Computed values

In₅Sn₃ (No. 123), substitutional silver impurity at the indium site (site 1 of 3), sublattice concentration 1/20 by r2SCAN => lattice constant a 3.502 Å, lattice constant c 17.27 Å, mean distance from the doped site to its 12 nearest neighbours 3.246 Å, change in volume per atom -0.941 %
NaScP₂S₆ (No. 43), substitutional zirconium impurity at the scandium site, sublattice concentration 1/4 by LDA => computed widest gap near the Fermi level 2.181 eV, computed gap between filled and empty levels 0.118 eV
Sc₄Ir₃Ag (No. 166) by PET-OMat-S (machine-learned potential) => bulk modulus 135 GPa
Ti₂Mo₃Si₃ (No. 15), substitutional silver impurity at the titanium site, sublattice concentration 1/8 by PET-OMat-S (machine-learned potential) => substitution energy 2.50 eV
Sr₂CaO₃(101̄0) (No. 164), 6.1 Å thick film by HLE16 => ionization energy 4.04 eV
CrNi₇ (No. 123), substitutional molybdenum impurity at the chromium site, sublattice concentration 1/4 by PBEsol (remark: doubtful) => substitution energy -0.32 eV
Li₅CuO₄ (No. 12) by PBEsol => shear modulus (Hill average) 45.43 GPa, Young's modulus (Hill average) 115.5 GPa, Poisson's ratio (Hill average) 0.271, longitudinal speed of sound in a polycrystal 7.090 km/s, transverse speed of sound in a polycrystal 3.974 km/s
Sc₃In₂GaN₆ (No. 6), substitutional cadmium impurity at the scandium site (site 3 of 3), sublattice concentration 1/12 by PBEsol (remark: doubtful: it relaxed to a cell whose proportions differ from the given one's by over 8%) => substitution energy 6.11 eV
PbSn₂SSe₂ (No. 69) by PBEsol => bulk modulus 56 GPa
Zr2PtPdGa2 (P-6m2), neutral Zr vacancy, 36-atom cell, from the pure elements by HSE06 (remark: doubtful: it includes the strain energy of another functional's geometry) => formation energy 2.38 eV
CaCoSb2, (101) film, about 8 Å thick (on the ordered crystal's own axes) by LDA => density of states within about 0.2 eV of the Fermi level 0.483 states/eV per atom
Y2CoSi2 (C2/m), (010) surface, 6.1 Å film by HSE06 => density of states within about 0.2 eV of the Fermi level 0.419 states/eV per atom, spin polarisation near the Fermi level -27.93 %, largest spin moment on one atom 1.890 μB
2H-SiC (P63mc), Cu substituting for Si, 1 in 36 by r2SCAN (remark: doubtful) => net spin moment of the cell 3 μB
Nb₂CuSi₂ (No. 71) by WC (remark: doubtful: it includes the strain energy of another functional's geometry) => formation energy -0.54 eV/atom
Ti₂PdNiSi₄ (No. 6), substitutional zirconium impurity at the titanium site (7-fold site), sublattice concentration 1/8 by r2SCAN => lattice constant a 5.047 Å, lattice constant b 3.829 Å, lattice constant c 5.721 Å, mean distance from the doped site to its 7 nearest neighbours 2.720 Å, change in volume per atom 1.379 %
Y₃IrPtAgIn₃ (No. 143) by BEEF-vdW => density of states within about 0.4 eV of the Fermi level 0.570 states/eV per atom
K₂HOBr(100) (No. 11), 19.0 Å thick film by PBEsol+D3 (remark: doubtful: it includes the strain energy of another functional's geometry) => surface energy 0.30 J/m2
CaCdI₄ (No. 12), two-dimensional (2D) nanosheet, 2L by HSEsol => ionization energy 7.25 eV
Ga2Al3N5 (C2/m), (100) surface, 9.8 Å film by r2SCAN+D3(BJ)-ATM => electron affinity 2.51 eV
Ti₈Si(100) (No. 139), 8.6 Å thick film by r2SCAN => density of states within about 0.2 eV of the Fermi level 1.130 states/eV per atom
Hf₄Cr₃C₂N₅ (No. 160), substitutional sulfur impurity at the nitrogen site (site 1 of 5), 6.67% S doping by r2SCAN+rVV10 (remark: doubtful: the cells may differ in a second way, such as a distortion that only some of them made, so their differences needn't come from the stated change) => density of states within about 0.4 eV of the Fermi level 0.302 states/eV per atom, spin polarisation near the Fermi level 30.07 %, net spin moment of the cell 24.08 μB, largest spin moment on one atom 2.606 μB
RbInBiH (No. 160), neutral vacant hydrogen site, cell size N_atoms = 32 by r2SCAN (remark: doubtful: the moment doesn't fit the electron count, so bands are partly filled on this k-mesh) => computed gap between filled and empty levels 0.000 eV
KSrBi (P63/mmc), (10-10) surface, 5.1 Å film by PBEsol => work function 3.22 eV
LaNiGe₃(100) (No. 107), 6.6 Å thick film by r2SCAN => surface energy 0.90 J/m2